Calculated properties

r2SCAN+rVV10 predicts that Rb2CrCl4 [I4/mmm] has a crystal density of 2.71 g cm⁻³, an energy relative to the most stable decomposition products of 50 meV per atom and an atomization energy per atom of 3.46 eV atom⁻¹. Experimentally, Rb2CrCl4 (phase not stated) has a density of 2.91 g/cm³.
DFT (PBE) gives Lu2VW2Si4 [P21/c] a crystal density of 10.09 g cm⁻³, an atomization energy per atom of 6.02 eV atom⁻¹ and an electronic density of states at the Fermi level N(EF) of 0.49 per eV per atom.
r2SCAN meta-GGA predicts that ordered Ba0.75Sr0.25O [I4/mmm] has a crystal density of 5.77 g cm⁻³, an energy relative to the most stable decomposition products of 24 meV per atom and an atomization energy per atom of 5.20 eV atom⁻¹.
r2SCAN+rVV10 predicts that AgHgSbSe3 [Cmc21] has a crystal density of 7.06 g cm⁻³ and an atomization energy per atom of 2.63 eV atom⁻¹.
r2SCAN meta-GGA gives KTcCuH9 [Amm2] a crystal density of 3.12 g cm⁻³ and an atomization energy per atom of 2.77 eV atom⁻¹.
r2SCAN meta-GGA gives ThSnF6 [P2] a crystal density of 5.78 g cm⁻³ and an atomization energy per atom of 5.43 eV atom⁻¹.
DFT (PBE) predicts that TlBSe2 [C2/m] has a crystal density of 6.00 g cm⁻³, an energy relative to the most stable decomposition products of 44 meV per atom and an atomization energy per atom of 3.60 eV atom⁻¹.
r2SCAN+rVV10 gives KTl4AgS3 [Cm] a crystal density of 6.82 g cm⁻³ and an atomization energy per atom of 2.99 eV atom⁻¹.
r2SCAN meta-GGA gives Sr2CmTaO6 [P1] a crystal density of 7.93 g cm⁻³, an energy relative to the most stable decomposition products of 25 meV per atom and an atomization energy per atom of 6.56 eV atom⁻¹.
r2SCAN+rVV10 gives NaBaVO4 [Cc] a crystal density of 4.03 g cm⁻³ and an atomization energy per atom of 5.65 eV atom⁻¹.
r2SCAN meta-GGA gives TlAgF6 [P21/c] a crystal density of 6.25 g cm⁻³, an energy relative to the most stable decomposition products of 46 meV per atom and an atomization energy per atom of 2.82 eV atom⁻¹.
r2SCAN+U gives Rb2Ni2F9 [Cm] a crystal density of 3.87 g cm⁻³ and an energy relative to the most stable decomposition products of 124 meV per atom.
r2SCAN meta-GGA predicts that SrSiB2N4 [P31c] has a crystal density of 3.93 g cm⁻³ and an atomization energy per atom of 6.06 eV atom⁻¹.
r2SCAN meta-GGA gives inverse Heusler Fe2RhSi a crystal density of 8.39 g cm⁻³, an atomization energy per atom of 5.27 eV atom⁻¹ and an electronic density of states at the Fermi level N(EF) of 0.37 per eV per atom.
r2SCAN meta-GGA predicts that Fe2MoO4 [Imm2] has a crystal density of 5.86 g cm⁻³, an energy relative to the most stable decomposition products of 81 meV per atom and an atomization energy per atom of 5.40 eV atom⁻¹.
DFT (PBE) predicts that Cs2MnSnTe4 [I-42m] has a crystal density of 4.84 g cm⁻³, an energy relative to the most stable decomposition products of 46 meV per atom and an atomization energy per atom of 2.85 eV atom⁻¹.
r2SCAN+rVV10 predicts that (C6H2O2Cl2)(Cl2) [P-1] has a crystal density of 2.00 g cm⁻³, an energy relative to the most stable decomposition products of 309 meV per atom and an atomization energy per atom of 4.65 eV atom⁻¹.
DFT (PBE) gives Cu5Si2S7 [C2] a crystal density of 3.97 g cm⁻³, an energy relative to the most stable decomposition products of -35 meV per atom, an atomization energy per atom of 3.89 eV atom⁻¹ and an electronic density of states at the Fermi level N(EF) of 0.55 per eV per atom. When Cu5Si2S7 (monoclinic) is measured, the density is 4.1 g/cm³.
r2SCAN meta-GGA predicts that Na2WO4 [Fd-3m] has a crystal density of 5.20 g cm⁻³, an energy relative to the most stable decomposition products of -78 meV per atom and an atomization energy per atom of 5.41 eV atom⁻¹.
r2SCAN+rVV10 predicts that Li3CoS4 [P-43m] has a crystal density of 1.72 g cm⁻³, an energy relative to the most stable decomposition products of 332 meV per atom and an atomization energy per atom of 3.48 eV atom⁻¹.
r2SCAN meta-GGA predicts that BeMoN2 [Pnnm] has a crystal density of 6.25 g cm⁻³, an energy relative to the most stable decomposition products of 11 meV per atom and an atomization energy per atom of 5.65 eV atom⁻¹.
r2SCAN meta-GGA gives LaMgSi [P4/nmm] a crystal density of 4.35 g cm⁻³, an atomization energy per atom of 4.02 eV atom⁻¹ and an electronic density of states at the Fermi level N(EF) of 0.291 per eV per atom.
r2SCAN+U gives VO [P63/mmc] a crystal density of 5.50 g cm⁻³ and an energy relative to the most stable decomposition products of 28 meV per atom. As measured, VO (Fm-3m) has a density of 5.5 g/cm³.
r2SCAN meta-GGA predicts that BaSrSn [Pnma] has a crystal density of 4.58 g cm⁻³, an energy relative to the most stable decomposition products of -23 meV per atom and an atomization energy per atom of 3.16 eV atom⁻¹.
r2SCAN meta-GGA predicts that ordered Zr0.25Ti0.75Ni3 [Pnnm] has a crystal density of 8.30 g cm⁻³, an atomization energy per atom of 5.17 eV atom⁻¹ and an electronic density of states at the Fermi level N(EF) of 0.166 per eV per atom.
r2SCAN meta-GGA predicts that LiGd2MoO6 [C2/m] has a crystal density of 6.71 g cm⁻³, an energy relative to the most stable decomposition products of 82 meV per atom and an atomization energy per atom of 6.18 eV atom⁻¹.
r2SCAN meta-GGA gives Hf2Fe3Si [P63/mmc] a crystal density of 10.80 g cm⁻³, an energy relative to the most stable decomposition products of -22 meV per atom, an atomization energy per atom of 5.71 eV atom⁻¹ and an electronic density of states at the Fermi level N(EF) of 0.35 per eV per atom.
r2SCAN+rVV10 gives Cs2GeI2Cl4 [I4/mmm] a crystal density of 4.12 g cm⁻³, an energy relative to the most stable decomposition products of 29 meV per atom and an atomization energy per atom of 2.99 eV atom⁻¹.
r2SCAN meta-GGA predicts that La2Ni9Zn8 [R-3m] has a crystal density of 8.25 g cm⁻³, an atomization energy per atom of 3.48 eV atom⁻¹ and an electronic density of states at the Fermi level N(EF) of 0.58 per eV per atom.
r2SCAN meta-GGA predicts that ThSbN [I41/amd] has a crystal density of 8.78 g cm⁻³, an atomization energy per atom of 5.80 eV atom⁻¹ and an electronic density of states at the Fermi level N(EF) of 0.45 per eV per atom.
r2SCAN meta-GGA predicts that FeCoIr2 [P4mm] has a crystal density of 16.14 g cm⁻³, an energy relative to the most stable decomposition products of 57 meV per atom, an atomization energy per atom of 5.97 eV atom⁻¹ and an electronic density of states at the Fermi level N(EF) of 0.71 per eV per atom.
r2SCAN meta-GGA gives Ca2Tb3Si3 [P63/mcm] (spin-unpolarized) a crystal density of 5.21 g cm⁻³ and an electronic density of states at the Fermi level N(EF) of 0.563 per eV per atom.